* NiV9O15 (P-1): r²SCAN+U volume 10.1 Å³/atom
* PtSe$_{6}$Ti$_{3}$ (R$\bar{3}$, No. 148): r2SCAN net magnetic moment 0.00 μB/atom
* AuCaO$_{6}$Pt$_{2}$ (Cmmm, No. 65): r2SCAN resistivity times mean free path along worst axis 105 ×10⁻¹⁶ Ω m²
* Sc4SeS3 (Pm-3m): r2SCAN states at the Fermi level 0.54 per eV per atom
* GaIn$_{5}$Mg$_{6}$ (C2/m, No. 12): r2SCAN mean Bader charge (Mg) 1.41 e, mean Bader charge (In) -1.40 e, mean Bader charge (Ga) -1.49 e
* Ir$_{6}$Mg$_{5}$Nb (Immm, No. 71): r2SCAN plasma frequency 5.25 eV, rms Fermi velocity 6.88 ×10⁵ m/s, resistivity times mean free path 13.2 ×10⁻¹⁶ Ω m², lowest plasma frequency 4.58 eV, highest plasma frequency 5.58 eV, resistivity times mean free path along best axis 11.7 ×10⁻¹⁶ Ω m²
* C$_{8}$H$_{8}$BrClO (P2$_{1}$/c, No. 14): r2SCAN r2SCAN gap without the coupling 3.58 eV
* LaRhZn2 (Pmmn): r2SCAN states at the Fermi level per eV per atom of its element (La 5d) 0.68, states at the Fermi level per eV per atom of its element (La 4f) 0.082, states at the Fermi level per eV per atom of its element (Rh 4d) 0.30, states at the Fermi level per eV per atom of its element (Zn 3d) 0.008
* Pu$_{2}$Rb$_{3}$Se$_{6}$U (C2/m, No. 12): HSE06 calculated least direct gap 1.06 eV
* Ga$_{3}$TiZn$_{3}$ (R$\bar{3}$m, No. 166): r2SCAN colour CIELAB (L*) 79, colour CIELAB (a*) -1, colour CIELAB (b*) -1, colour CIELAB (C*) 1
* NaYSiO$_{4}$ (sodium yttrium orthosilicate) (Pnma, No. 62): r2SCAN mean Bader charge (Na) 0.88 e, mean Bader charge (Y) 2.30 e, mean Bader charge (Si) 3.30 e, mean Bader charge (O) -1.62 e
* Cu$_{3}$HoO$_{8}$Pb$_{2}$Sr$_{2}$ (P4/mmm, No. 123): r²SCAN+U net moment without 4f moments 0.00 μB per formula unit